Simulation summary

Task: estimate the ωB97M-V//ωB97X-D3(BJ) result for gaseous NHF2 (name: difluoroamine).
Answer: contribution of fluorine 2p atomic orbitals to the molecular orbital holding the excess electron in the dissociated anion 58 %, contribution of nitrogen 2p atomic orbitals to the molecular orbital holding the excess electron in the dissociated anion 40 % and RMS radius of the excess-electron orbital in the fragmented anion 1.6 Å

Task: estimate the ωB97M-V//ωB97X-D3(BJ) result for gaseous NH2F (name: fluoroamine).
Answer: contribution of fluorine 2p atomic orbitals to the molecular orbital holding the excess electron in the dissociated anion 68 %, contribution of nitrogen 2p atomic orbitals to the molecular orbital holding the excess electron in the dissociated anion 31 % and RMS radius of the excess-electron orbital in the fragmented anion 1.6 Å